{"compound": "Ge(100)-2×1 fully covered by Cl-Ge-Ge-Cl dimers", "system": "recoil ejection of Ge from the surface, Ge kicked along the outward surface normal with 10.42 eV, bonded by 4 Ge-Ge bonds, 3.28 Å beneath the topmost atom, 1.28 nm² supercell, T = 0 K, single trajectory", "method": "r2SCAN molecular dynamics", "magnetic moment within the Ge's atomic spheres (at 283.16 fs) [μB]": 0.68}